Computed values

According to HSE06, an O vacancy defect neighboring substitutional Ti on the Zr site (Vac_O–Ti_Zr) in monoclinic ZrO2 (space group P21/c) (charge +1, spin 1/2, on the O site with 3 Zr at a mean 2.09 Å, about C1 symmetry, nucleus: O with 1 Ti at 2.02 Å and 3 Zr at 2.15 to 2.27 Å, 2.02 Å from the atom with the most spin) has an isotropic ¹⁷O hyperfine coupling a of -0.22 MHz, an axial ¹⁷O hyperfine coupling b (A∥ = a + 2b) of -3.05 MHz, a quadrupole coupling eQVzz/h of ¹⁷O of -0.75 MHz, a field-gradient asymmetry η of 0.66, a net spin on the atom (in its Voronoi cell) of 0.017 electrons and a net p spin on the atom (in its PAW sphere) of 0.004 electrons.
According to r²SCAN on HSE06 geometries, La on Zr's site next to W on Hf's site in HfZrO4 (space group Pc) (polar orthorhombic phase, Hf and Zr in alternate (001) planes, charge -1, spin 1, about C1 symmetry, nucleus: O with 1 W at 2.10 Å, 2 Zr at 2.15 to 2.32 Å and 1 Hf at 2.21 Å, 2.1 Å from the atom with the most spin) (remark: in a test radical the isotropic part was over 25% off the all-electron value) has an isotropic ¹⁷O hyperfine coupling a of -2.26 MHz and an axial ¹⁷O hyperfine coupling b (A∥ = a + 2b) of 1.58 MHz.
According to DD-PBE0 on HSE06 geometries, substitutional Zr on the Hf site neighboring substitutional Sc on the Hf site (Zr_Hf–Sc_Hf) in o-HfO2 (space group Pca21) (charge 0, spin 1/2, about C1 symmetry, nucleus: O with 3 Hf at 2.02 to 2.21 Å, 2.59 Å from the atom with the most spin) (remark: the electron may be partly the host's own) has an isotropic ¹⁷O hyperfine coupling a of -12.2 MHz, an axial ¹⁷O hyperfine coupling b (A∥ = a + 2b) of -14.4 MHz, a quadrupole coupling eQVzz/h of ¹⁷O of 2.04 MHz and a net spin on the atom (in its Voronoi cell) of 0.083 electrons.
At the r²SCAN on HSE06 geometries level, N on O's site next to N on O's site in HfSiO4 (space group I41/amd) (charge +1, spin 1/2, about C1 symmetry, nucleus: O with 1 Si at 1.61 Å and 2 Hf at 2.13 to 2.30 Å, 2.83 Å from the atom with the most spin) (remark: a lower, rearranged state exists; in a test radical the isotropic part was over 25% off the all-electron value) shows an isotropic ¹⁷O hyperfine coupling a of -4.11 MHz and an axial ¹⁷O hyperfine coupling b (A∥ = a + 2b) of -3.29 MHz.
At the DD-PBE0 on HSE06 geometries level, substitutional Rh on the In site (Rh_In) in cubic In2O3 (charge +1, spin 1/2, on the In site with 6 O at a mean 2.18 Å, about Ci symmetry, nucleus: O with 4 In at 2.13 to 2.23 Å, 4.07 Å from the atom with the most spin, mean of 2 alike) shows an isotropic ¹⁷O hyperfine coupling a of -1.63 MHz, an axial ¹⁷O hyperfine coupling b (A∥ = a + 2b) of -1.41 MHz, a quadrupole coupling eQVzz/h of ¹⁷O of -1.02 MHz and a net spin on the atom (in its Voronoi cell) of 0.008 electrons.
According to HSE06, substitutional N on the O site neighboring substitutional B on the Mg site (N_O–B_Mg) in cubic MgO (space group Fm-3m) (charge -1, spin 1/2, about Cs symmetry, nucleus: O with 6 Mg at 2.02 to 2.12 Å, 4.02 Å from the atom with the most spin) (remark: this charge is never the stable one) has an isotropic ¹⁷O hyperfine coupling a of -7.44 MHz, an axial ¹⁷O hyperfine coupling b (A∥ = a + 2b) of -0.55 MHz, a quadrupole coupling eQVzz/h of ¹⁷O of 0.37 MHz, a field-gradient asymmetry η of 0.27, a net spin on the atom (in its Voronoi cell) of 0.004 electrons and a net s spin on the atom (in its PAW sphere) of 0.001 electrons.
At the DD-PBE0 on HSE06 geometries level, Ge on La's site next to Si on La's site in hexagonal La2O3 (space group P-3m1) (charge +1, spin 1/2, about C1 symmetry, nucleus: O with 5 La at 2.42 to 2.81 Å, 3.3 Å from the atom with the most spin, mean of 2 alike) (remark: this charge is never the stable one) shows an isotropic ¹⁷O hyperfine coupling a of -10.6 MHz, an axial ¹⁷O hyperfine coupling b (A∥ = a + 2b) of -4.04 MHz, a quadrupole coupling eQVzz/h of ¹⁷O of 1.21 MHz and a net spin on the atom (in its Voronoi cell) of 0.032 electrons.
According to r²SCAN on HSE06 geometries, a Cu interstitial neighboring substitutional Mg on the Si site (Cu_i–Mg_Si) in low quartz (SiO2) (charge +2, spin 3/2, about C1 symmetry, nucleus: O with 1 Si at 1.68 Å and 1 Mg at 1.95 Å, with the most spin) (remark: in a test radical the isotropic part was over 25% off the all-electron value) has an isotropic ¹⁷O hyperfine coupling a of -29.3 MHz and an axial ¹⁷O hyperfine coupling b (A∥ = a + 2b) of -39.4 MHz.
According to DD-PBE0 on HSE06 geometries, Al on Sn's site next to In on Sn's site in rutile SnO2 (space group P42/mnm) (charge -1, spin 1/2, about Cs symmetry, nucleus: O with 1 Al at 1.95 Å and 2 Sn at 2.05 to 2.06 Å, 2.68 Å from the atom with the most spin, mean of 2 alike) has an isotropic ¹⁷O hyperfine coupling a of -3.85 MHz, an axial ¹⁷O hyperfine coupling b (A∥ = a + 2b) of -5.07 MHz, a quadrupole coupling eQVzz/h of ¹⁷O of 5.63 MHz and a net spin on the atom (in its Voronoi cell) of 0.026 electrons.
According to HSE06, substitutional Rh on the Al site (Rh_Al) in alpha-Al2O3 (space group R-3c) (charge -3, spin 1/2, about C1 symmetry, nucleus: O with 3 Al at 1.78 to 1.88 Å, 2.56 Å from the atom with the most spin) (remark: this charge is never the stable one) has an isotropic ¹⁷O hyperfine coupling a of -17.1 MHz, an axial ¹⁷O hyperfine coupling b (A∥ = a + 2b) of -3.29 MHz, a quadrupole coupling eQVzz/h of ¹⁷O of 2.95 MHz, a field-gradient asymmetry η of 0.67, a net spin on the atom (in its Voronoi cell) of 0.023 electrons and a net s spin on the atom (in its PAW sphere) of 0.002 electrons.
At the DD-PBE0 on HSE06 geometries level, an O antisite on the N site neighboring substitutional Al on the Si site (O_N–Al_Si) in sinoite (Si2N2O) (charge +1, spin 1/2, about C1 symmetry, nucleus: O with 2 Si at 1.60 to 1.64 Å, 2.65 Å from the atom with the most spin) shows an isotropic ¹⁷O hyperfine coupling a of -12.2 MHz, an axial ¹⁷O hyperfine coupling b (A∥ = a + 2b) of -4.75 MHz, a quadrupole coupling eQVzz/h of ¹⁷O of -5.22 MHz and a net spin on the atom (in its Voronoi cell) of 0.024 electrons.
According to PBEsol on HSE06 geometries, substitutional Mo on the Ti site (Mo_Ti) in tetragonal SrTiO3 (space group I4/mcm) (charge +1, spin 1/2, about C1 symmetry, nucleus: O with 1 Mo at 1.86 Å, 1 Ti at 2.14 Å and 2 Sr at 2.69 to 2.73 Å, 1.86 Å from the atom with the most spin) (remark: some of the distortion may be the host's own) has an isotropic ¹⁷O hyperfine coupling a of 1.27 MHz, an axial ¹⁷O hyperfine coupling b (A∥ = a + 2b) of -1.01 MHz, a quadrupole coupling eQVzz/h of ¹⁷O of 0.68 MHz and a net spin on the atom (in its Voronoi cell) of -0.009 electrons.
According to PBEsol on HSE06 geometries, substitutional Mn on the Ge site (Mn_Ge) in argutite (GeO2) (charge 0, spin 3/2, about D2h symmetry, nucleus: O with 3 Ge at 1.88 to 1.92 Å, 4.32 Å from the atom with the most spin, mean of 2 alike) has an isotropic ¹⁷O hyperfine coupling a of 0.31 MHz, an axial ¹⁷O hyperfine coupling b (A∥ = a + 2b) of 0.21 MHz, a quadrupole coupling eQVzz/h of ¹⁷O of 7.87 MHz and a net spin on the atom (in its Voronoi cell) of -0.004 electrons.
At the r²SCAN on HSE06 geometries level, substitutional Os on the Ti site (Os_Ti) in rutile TiO2 (space group P42/mnm) (charge +1, spin 3/2, about D2h symmetry, nucleus: O with 1 Os at 1.96 Å and 2 Ti at 1.99 to 2.00 Å, 1.96 Å from the atom with the most spin, mean of 2 alike) (remark: in a test radical the isotropic part was over 25% off the all-electron value) shows an isotropic ¹⁷O hyperfine coupling a of -3.10 MHz and an axial ¹⁷O hyperfine coupling b (A∥ = a + 2b) of 2.33 MHz.
At the PBEsol on HSE06 geometries level, a vacancy of O next to a vacancy of Si in ZrSiO4 (space group I41/amd) (charge -1, spin 1/2, about C1 symmetry, nucleus: O with 2 Zr at 1.92 to 2.00 Å, 2.6 Å from the atom with the most spin) (remark: this charge is never the stable one) shows an isotropic ¹⁷O hyperfine coupling a of -12.6 MHz, an axial ¹⁷O hyperfine coupling b (A∥ = a + 2b) of -8.18 MHz, a quadrupole coupling eQVzz/h of ¹⁷O of 1.45 MHz and a net spin on the atom (in its Voronoi cell) of 0.050 electrons.
According to PBEsol on HSE06 geometries, substitutional Au on the Ga site (Au_Ga) in monoclinic InGaZnO4 (space group P2/m) (Ga and Zn ordered in rows, charge -1, spin 1/2, about Cs symmetry, nucleus: O with 2 Zn at 1.90 Å, 1 Ga at 1.94 Å and 1 Au at 2.35 Å, 2.35 Å from the atom with the most spin) has an isotropic ¹⁷O hyperfine coupling a of -29.0 MHz, an axial ¹⁷O hyperfine coupling b (A∥ = a + 2b) of -11.4 MHz, a quadrupole coupling eQVzz/h of ¹⁷O of 0.65 MHz and a net spin on the atom (in its Voronoi cell) of 0.071 electrons.